Calculations on the etch step *NH + HF(g) → F (on 1 Ga) + *NH-H (HF splitting its H-F bond) on GaN(10-10), with one F on each top Ga and one H on each top N (0.99 nm² cell) with r2SCAN+rVV10 yield a μ⊥(products adsorbed) − μ⊥(initial surface) per cell, positive toward the vacuum of -0.14 e Å.
Calculations on cyclo[CCCH₂CH₂CCCH₂CH]* → cyclo[CCCH₂CHCCCHCH₂]* + H* on Rh(211) with rev-vdW-DF2 yield a length of the breaking C-H bond in the transition state of 1.58 Å, a magnitude of the imaginary vibrational wavenumber at the saddle point, slab kept rigid of 852 cm⁻¹, a q_Bader(ads) at the TS of -0.65 e and a ΔZPE‡ (forward) of -0.16 eV.
Calculations on an O atom (bonded to 2 In, 1 Ga and 1 Zn; 2.81 Å from the defect) at interstitial H (charge +1; as a hydroxyl; nearest metals In at 2.6 Å, Ga at 2.6 Å, In at 2.6 Å, Ga at 2.6 Å and In at 2.9 Å) in amorphous InGaZnO_x (In/Ga/Zn molar ratio 2/1/1) with LAK on r2SCAN geometries (remark: such values missed their lab check; a learned potential made the glass; includes a lasting rearrangement of the glass) yield a ¹⁷O quadrupole coupling C_Q (eQV_zz/h) of -1.66 MHz.
With DFT (r2SCAN), we obtain for Zr-doped wurtzite Al₀.₇₅Sc₀.₂₅N with Zr on 18.8% of cation sites and charge-compensating vacancies on 6.25% of cation sites (zero stress, one Al₂₄Sc₁₂Zr₉N₄₈ special quasirandom structure (SQS), single-domain) (remark: the same calculation in r2SCAN+rVV10 missed its lab check) a d33 piezoelectric coefficient of 58.3 pm/V, a d31 piezoelectric coefficient of -19.5 pm/V, a d15 piezoelectric coefficient of -0.7 pm/V and an effective thin-film piezoelectric constant d33,f, clamped in plane, along c of 25.20 pm/V.
Calculations on a free-standing (100) slab of monoclinic (P21/c) Hf₀.₅Zr₀.₅O₂ with 6 cation layers (alternating Hf and Zr planes, 1 O replaced by NH per 27 Å² cell on each surface) with r2SCAN+rVV10 (remark: not checked against measurements; sensitive to the arrangement of H) yield an absolute difference in E_vac between the top and bottom surfaces of 0.02 eV and an ionization potential change ΔI compared with the bare slab (bulk valence band top to vacuum level, both faces averaged) of -1.48 eV.
Calculations on Cl at the Ir/TiN coincidence phase boundary with (111) planes facing each other and N-terminated TiN (Γ = 1/1.02 atoms/nm², 16:13 interface supercell, twisted by 13.9°, TiN lattice strained 0.8% and 0.8%) with DFT (r2SCAN) (remark: not checked against measurements; an idealized interface, with no sites tried inside the TiN) yield a ΔE_seg (free surface) for a solute moving from a bulk Ir substitutional site onto the Ir fracture surface, negative if bound of -6.48 eV.
With LC-ωPBE-D3(BJ)/SMD//B3LYP-D4 with no outer waters and a literature proton hydration energy, we obtain for [HfCl₂(OH)₄]²⁻(aq) + Cl⁻(aq) + H⁺(aq) ⇌ [HfCl₃(OH)₃]²⁻(aq) + H₂O (remark: not checked against measurements, and ωB97M-V/SMD's mean absolute error on binding constants is 8.1 log units) a log_10 K (25 °C) of 12.9.
Calculations on Ag on Si's site in zinc-blende GeSi in F-43m with DD-RSH-CAM (remark: a charge may not be stable) yield a minimum stable charge state of -2 e.
With HSE06-D3(BJ)//r2SCAN+rVV10, we obtain for the etch step (*Si)3SiF + ClF(g) → (*Si)2SiF2 + *SiCl (ClF breaking the Si-Si back bond) on Si(111) whose top-layer Si atoms each carry one F (1.15 nm² supercell) (remark: not checked against measurements; a ligand bridges two atoms, which the equation doesn't show; other bonds change too) an E(product) − E(separated reactants) of -2.29 eV.
Calculations on the reaction In(CH3)3(g) → In(CH3)2* + CH3* (dissociative adsorption; In(CH3)2 goes to the N atom and CH3 to the Al atom) at two bonded surface atoms (bare Al and bare N) on clean (112̄0) surface of AlN (1.07 nm² supercell) with RPBE//r2SCAN+rVV10 (remark: not checked against measurements) yield a reactant adsorption energy (negative if bound) of -0.70 eV.
Calculations on Ti substituting for Cu at the (211) twin boundary in θ-CuAl₂ (on the Cu site under the strongest compression, 1 solute/0.74 nm²) with DFT (r2SCAN) (remark: not checked against measurements; a lower, rearranged form isn't counted) yield an impurity segregation energy with respect to a substitutional lattice site in bulk CuAl₂ (negative if bound) of -0.32 eV.
With r2SCAN+rVV10, we obtain for the reaction O-H* + Zr(NMe2)4 → O-Zr(NMe2)3* + HNMe2 (first ligand exchange) on hydroxylated wurtzite ZnO(0001) (5.6 bridging OH nm⁻²) (1.08 nm² supercell) (remark: not checked against measurements; other bonds change too; the polar slab has an unscreened field) a reaction energy with both reactants and products at infinite separation of -3.11 eV, an energy of the adsorbed products relative to the separated reactants, before desorption of -3.47 eV and a ΔE_des of the gaseous product of 0.36 eV.
With rev-vdW-DF2, we obtain for decomposition of adsorbed Al(C₂H₅)Cl₂ to adsorbed AlCl₂ and adsorbed C₂H₅ on Al/Ir-terminated IrAl(110) (remark: this method missed its lab check; an earlier saddle may be higher) an energy barrier for the surface reaction from the adsorbed initial state of 0.17 eV and an apparent activation energy relative to the gas-phase reactant of -1.87 eV.
With scalar-relativistic CCSD(T), we obtain for the Kr–Ba pair (neutral atoms, isolated) (lowest electronic state found, relative to the separated-atom limit) (remark: not checked against measurements) an interaction energy at a separation of 0.9 Å of 392.6 eV, an interaction energy at a separation of 1 Å of 266.5 eV, an interaction energy at a separation of 1.1 Å of 186.9 eV, an interaction energy at a separation of 1.2 Å of 133.3 eV, an interaction energy at a separation of 1.3 Å of 95.36 eV and an interaction energy at a separation of 1.4 Å of 69.23 eV.
With PBEsol on r2SCAN geometries, we obtain for the mean line of the regular C atoms inside the electrode in a stack of Ti₃AlC(001)/a-HfO₂/Ti₃AlC(001) MIM structure (remark: one small model of the interface) a std. dev. over atoms of the initial-state C 1s BE shift of 0.03 eV.
With ωB97M-V//ωB97X-D3(BJ), we obtain for the gas-phase dissociation SF3Br → SF3 + Br (remark: not checked against measurements) a D_0 of 1.74 eV.